First-principles data

HSE gives Al<sub>3</sub>VC<sub>2</sub>P<sub>2</sub> in P-3m1 (in the unit cell of Ti<sub>3</sub>VC<sub>2</sub>P<sub>2</sub>) a calculated VBM–CBM gap of 0.0 eV.
HSE gives ordered Cs<sub>0.5</sub>Na<sub>0.5</sub>IO<sub>3</sub> in Pm a calculated VBM–CBM gap of 4.3 eV.
DFT-LDA predicts that Pt<sub>2</sub>GaSi in P2<sub>1</sub>/m has a calculated VBM–CBM gap of 0.0 eV.
LAK predicts that Mo<sub>2</sub>C (molybdenum hemicarbide) in P-31m has a calculated VBM–CBM gap of 0.0 eV. Experimentally, Mo2C (phase not stated) has a band gap of 0 eV (a metal, no gap).